Simulation summary

ruthenium monoaluminide (space group Pm-3m), substitutional Ti on the Al sublattice at an anti-phase boundary on (112), R = 1/2[11-1], after in-plane sliding away from the ideal structure
functional: r²SCAN
remark: not checked against measurements
ΔE_seg (site adjacent to the fault plane, nearest position, negative = segregation favored): 0.032 eV

elemental rhodium (space group Fm-3m), substitutional Ir solute on the Rh site at a coherent (111) twin boundary
functional: r²SCAN
remark: not checked against measurements
ΔE_seg (site adjacent to the fault plane, nearest position, negative = segregation favored): 0.008 eV
minimum segregation energy among sites near the fault, negative if attractive: -0.007 eV

I in place of one Si atom 3.0 Å below the Co/Si-terminated CoSi(100) surface
functional: BEEF-vdW on rescaled rev-vdW-DF2 geometries
remark: the same calculation in rev-vdW-DF2 missed its lab check on pure metals
energy of segregation from the corresponding site 4.4 Å deep to this site (negative if favorable): -0.38 eV

platinum (space group Fm-3m), La substituting for Pt at an intrinsic stacking fault (ISF) on (111)
functional: PBEsol on r2SCAN geometries
remark: not checked against measurements
ΔE_seg (site adjacent to the fault plane, nearest position, negative = segregation favored): -0.448 eV

indium monophosphide (space group F-43m), substitutional Tl solute on the In site at a coherent (111) twin boundary, rotational twin, charge state 0
functional: PBEsol on rescaled r2SCAN geometries (VASP)
remark: not checked against measurements
ΔE_seg (site adjacent to the fault plane, nearest position, negative = segregation favored): 0.000 eV

TiSi2 (space group Fddd), C on Si's site at the stacking fault on (001), with a shift of 1/4[110], axes b < a < c
functional: PBEsol on r2SCAN geometries
remark: not checked against measurements; a lower structure may be missing
ΔE_seg (site adjacent to the fault plane, nearest position, negative = segregation favored): -0.290 eV

molybdenum (space group Im-3m), substitutional Sb solute on the Mo site at a coherent (112) twin boundary
functional: RPBE on r2SCAN geometries
remark: not checked against measurements
ΔE_seg (site adjacent to the fault plane, nearest position, negative = segregation favored): -0.267 eV

copper (space group Fm-3m), Ni_Cu at the unstable stacking fault along the 1/2[1-10] slip path on (110)
functional: RPBE on r2SCAN geometries
remark: not checked against measurements
ΔE_seg (site adjacent to the fault plane, nearest position, negative = segregation favored): 0.078 eV
minimum segregation energy among sites near the fault, negative if attractive: 0.001 eV

elemental ruthenium (space group P63/mmc), rhodium on a ruthenium site at an I1-type (0001) stacking fault
functional: r²SCAN
remark: not checked against measurements; the reference site may not be converged
ΔE_seg (site adjacent to the fault plane, nearest position, negative = segregation favored): -0.119 eV

Si (space group Fd-3m), Al on Si's site at the intrinsic stacking fault on (111), charge -1
functional: r2SCAN (VASP)
remark: not checked against measurements
ΔE_seg (site adjacent to the fault plane, nearest position, negative = segregation favored): -0.053 eV

Ru in place of one Ni atom in the top plane of the Ni-terminated δ-Ni2Si(100) surface, axes b < a < c
functional: r2SCAN+rVV10 on rescaled rev-vdW-DF2 geometries
remark: the same calculation in rev-vdW-DF2 missed its lab check on pure metals
energy of segregation from the corresponding site 4.4 Å deep to this site (negative if favorable): 0.46 eV

zinc monoselenide (space group F-43m), substitutional Li solute on the Zn site at a coherent (111) twin boundary, rotational twin, charge state -1
functional: r²SCAN
remark: not checked against measurements
dopant segregation energy at the site closest to the fault plane, taken from the side of the polar fault with the lower dopant energy, negative values meaning segregation is favored: -0.004 eV

ZnO (space group P63mc), Li on Zn's site at the inversion domain boundary of the type IDB* on (10-10), charge -1
functional: PBEsol on r2SCAN geometries
remark: not checked against measurements
ΔE_seg (site adjacent to the fault plane, nearest position, negative = segregation favored): -0.058 eV

Nb (space group Im-3m), Pd on Nb's site at the top of the slip by 1/2[1-11] on (110)
functional: PBEsol on r2SCAN geometries
remark: not checked against measurements
ΔE_seg (site adjacent to the fault plane, nearest position, negative = segregation favored): 0.202 eV
minimum segregation energy among sites near the fault, negative if attractive: 0.064 eV

one oxygen atom incorporated on the aluminum sublattice of IrAl at 2.2 Å below the Al/Ir-terminated (110) face, relaxed O position: off-site
functional: rev-vdW-DF2
remark: this method missed its lab check on pure metals; metastable, as the impurity lies over 1 eV lower away from the site; reference state: a whole plane shifted sideways, so it may depend on the slab's size
energy of segregation from the corresponding site 4.4 Å deep to this site (negative if favorable): 0.50 eV

rhenium (space group P63/mmc), Cu substituting for Re at the I2 intrinsic stacking fault on (0001)
functional: PBEsol on r2SCAN geometries
remark: not checked against measurements
ΔE_seg (site adjacent to the fault plane, nearest position, negative = segregation favored): 0.166 eV
minimum segregation energy among sites near the fault, negative if attractive: 0.041 eV

carborundum (space group F-43m), substitutional Ge solute on the Si site at a coherent (111) twin boundary, rotational twin, charge state 0
functional: r²SCAN
remark: not checked against measurements
ΔE_seg (site adjacent to the fault plane, nearest position, negative = segregation favored): -0.018 eV
Δγ per 1% of sites (dilute random solution estimate): 0.2 mJ/m²

metallic silver (space group Fm-3m), F interstitial at the (111) intrinsic stacking fault
functional: r2SCAN (VASP)
remark: not checked against measurements
minimum segregation energy over the fault sites (E_seg < 0 when bound): -0.138 eV

one W atom filling a single Ti vacancy 1.1 Å beneath the Si/Ti-terminated (0001) facet of Ti5Si3
functional: BEEF-vdW on rescaled rev-vdW-DF2 geometries
remark: the same calculation in rev-vdW-DF2 missed its lab check on pure metals; reference state: not fully relaxed
energy of segregation from the corresponding site 3.8 Å deep to this site (negative if favorable): 0.05 eV

F in place of one Ti atom 2.2 Å below the TiN(100) surface, F relaxes off the site
functional: BEEF-vdW on rescaled rev-vdW-DF2 geometries
remark: the same calculation in rev-vdW-DF2 missed its lab check on pure metals; metastable, as a structure with a displaced host atom lies lower; reference state: run without spin, though it may be magnetic
energy of segregation from the corresponding site 4.2 Å deep to this site (negative if favorable): -0.77 eV

boron nitride (space group F-43m), V_N at the coherent (111) twin interface, rotational twin, charge state +1
functional: PBEsol on r2SCAN geometries
remark: not checked against measurements
dopant segregation energy at the site closest to the fault plane, taken from the side of the polar fault with the lower dopant energy, negative values meaning segregation is favored: 0.198 eV
dopant segregation energy at the most favorable site near the fault, taken from the side of the polar fault with the lower dopant energy, negative values meaning segregation is favored: 0.045 eV

NiAl (space group Pm-3m), Ru on Al's site at the antiphase boundary on (110), with a shift of 1/2[1-11], after sliding sideways from the ideal structure
functional: r²SCAN
remark: not checked against measurements; the reference site may not be converged
ΔE_seg (site adjacent to the fault plane, nearest position, negative = segregation favored): -0.448 eV

substitutional As on one Si site 1.5 Å below the Si-terminated IrSi(011) surface, indices refer to a cell with b < a < c
functional: r2SCAN+rVV10 on rescaled rev-vdW-DF2 geometries
remark: the same calculation in rev-vdW-DF2 missed its lab check on pure metals; reference state: a whole plane shifted sideways, so it may depend on the slab's size
energy of segregation from the corresponding site 4.5 Å deep to this site (negative if favorable): -0.02 eV

wolfram (space group Im-3m), Ta_W at the unstable stacking fault along the 1/2[11-1] slip path on (112)
functional: RPBE on r2SCAN geometries
remark: not checked against measurements
ΔE_seg (site adjacent to the fault plane, nearest position, negative = segregation favored): 0.055 eV